Calculated properties

formula, symmetry, system, theory, remark, result, expt.
YAu2GaAl, P4/nmm, +1.6% biaxial strain in the (001) plane, OFR2, -, average DOS within approximately ±0.2 eV of the Fermi level 0.460 states/eV per atom, -
Mo2Fe3Al, P4/mmm, -, PET-OMat-S (machine-learned potential), -, single-crystal elastic constant C44 116.6 GPa; ν_VRH 0.319; longitudinal sound speed in the polycrystalline material 5.731 km/s; polycrystalline transverse sound velocity 2.957 km/s; Debye temperature ΘD from the average sound velocity 420.4 K, -
Ca6HfS8, Fm-3m, -, r2SCAN meta-GGA, -, me* 0.57 m0, -
WMo3S2Te6, Imm2, -, MS2, doubtful, harmonic mean of the directional hole effective masses 0.749 m0, -
PtFeP2, P2_1/m, -, DFT (PBEsol), -, mean bond length between the Pt site and its 12 nearest neighbours 2.755 Å, -
Y3Ir, Cmcm, lattice fixed to that of Y3Ni, DFT (PBEsol), "doubtful: the average over energy may be far from the value at the Fermi level itself, and can even change the other way", average DOS within approximately ±0.2 eV of the Fermi level 1.217 states/eV per atom, -
MgVO3, Cmcm, -2% (010) biaxial strain, OFR2, -, magnetic moment 0.2 μB per atom, -
RhSbTe, Pmn2_1, -, MACE-MPA-0 (machine-learned potential), without LO-TO splitting, highest Γ-point phonon frequency 217 1/cm, -
ScHfBi, P4/nmm, -, HSEsol, -, average DOS within approximately ±0.2 eV of the Fermi level 0.582 states/eV per atom, -
Sr2MgI6, C2/m, -, DFT-LDA, -, harmonic mean of the directional hole effective masses 0.757 m0, -
tetragonal ZrO2, -, -, r2SCAN meta-GGA, -, me* 0.83 m0, -
Ba3ScAlO6, Cmcm, -, SevenNet-l3i5 (machine-learned potential), -, E_form -2.9 eV/atom, -
HfPtIn, P-62m, -, MACE-MPA-0 (machine-learned potential), -, bulk elastic modulus 143 GPa, -
Y3ScGa4, Im-3m, -, r²SCAN-L, -, average DOS within approximately ±0.2 eV of the Fermi level 0.437 states/eV per atom, -
Cr2Co3, I4/mmm, -, DFT (PBEsol), -, a 2.440 Å; lattice constant c 17.33 Å; mass density 9.035 g/cm3; average nearest-neighbor distance ⟨dNN⟩ 2.440 Å; minimum first-shell distance around Cr 2.440 Å; d_max from Cr to its first coordination shell 2.451 Å, -
W2Co3Ni3, R32, +1.5% (0001) biaxial strain, DFT (PBEsol), -, volume per atom 12 Å3/atom, -
W2V2Se3Te5, P3m1, -, optB88-vdW, -, magnetic moment 0.1 μB per atom, -
VHf2TaSi4, Pmmm, at 12 GPa, PET-MAD-S 1.6 (machine-learned potential), -, volume per atom 15 Å3/atom, -
Ca2NCl, R-3m, under +4.5% shear between [1-100] and [11-20], PET-OMat-S (machine-learned potential), -, E_strain 5.489 meV/atom; shear stress 2.007 GPa, -
Mo3GaC2, P63/mmc, on the lattice of Cr3GaC2, PET-OMat-S (machine-learned potential), -, single-crystal elastic constant C44 271.6 GPa; ν_VRH 0.369; longitudinal sound speed in the polycrystalline material 8.419 km/s; polycrystalline transverse sound velocity 3.834 km/s; Debye temperature ΘD from the average sound velocity 590.4 K, -
Mg2HfZrRh2Ga2, P-4m2, "33% unlike-species pairs, P-4m2 ordering", PET-MAD-S 1.6 (machine-learned potential), -, relative energy vs. the P-4m2 ordering with 100% heteroatomic pairs 12.34 meV/atom, -
Ge3SeTe2, Pmmn, -1% (100) biaxial strain, r2SCAN meta-GGA, -, volume per atom 25 Å3/atom, -
AlO, Imm2, -, vdW-DF2, -, harmonic mean of the directional hole effective masses 1.425 m0, -
Ni2Cu3, Immm, +1% (100) biaxial strain, HISS, -, volume per atom 12 Å3/atom, -
Rb2MoOCl5, I4mm, -, r2SCAN meta-GGA, -, E_form -1.8 eV/atom, -
Pd3Ga, P6_3/mmc, -, OFR2, -, E_form -0.4 eV/atom, -
PdSn3, Pmmn, "+1% (001) biaxial strain, out-of-plane dimension fixed", DFT (PBEsol), -, E_strain 1.987 meV/atom; average in-plane stress (tensile positive) 1.395 GPa, -
Rh3Ni3Ag2Al8, P4/mmm, -, PET-OMat-S (machine-learned potential), -, min. optical phonon freq. at Γ (imag. as negative) 82.37 1/cm, -
cinnabar-type HgTe, -, "uniaxial strain ∥ [0001]: -3.6%, transverse dimensions constant", HSE06 hybrid DFT, -, strong-absorption edge at α = 10 × 10⁴ cm⁻¹ 2.288 eV; reflectivity at 589 nm 37.97 %; real refractive index (589 nm) 4.200; k at 589 nm 0.202; real refractive index (193 nm) 1.095; k at 193 nm 1.751, unstrained HgTe (F-43m): refractive index 3.7
NpN, P63mc, -, DFT-LDA, -, bulk elastic modulus 149 GPa, -
SnCd3STe3, P3m1, "+1.6% (11-20) biaxial strain, out-of-plane dimension fixed", HSE06 hybrid DFT, -, average nearest-neighbor distance ⟨dNN⟩ 2.791 Å; minimum first-shell distance around S 2.567 Å; d_max from S to its first coordination shell 2.768 Å, -
Ti3Ni4Ge4, Immm, at p = 6 GPa, r2SCAN meta-GGA, -, a 3.737 Å; b 6.356 Å; lattice constant c 12.28 Å; mass density 7.617 g/cm3; average nearest-neighbor distance ⟨dNN⟩ 2.395 Å; minimum first-shell distance around Ni 2.278 Å, -